We ran rev-vdW-DF2 on an ordered monolayer of the thiol C11H22S (R-SH → RS* + H*, R = undec-10-enyl, H* on a surface anion) on bare (001) surface of the monoclinic polymorph of HfO$_{2}$ (2.53 molecules per nm², 2 per cell) (remark: this kind of calculation missed its lab check; such changes were mostly too negative; the surface may rebuild to a lower form; includes a rearrangement of the surface) and found that its WF shift vs. uncoated substrate (flat-band vacuum-level step) is -0.48 eV.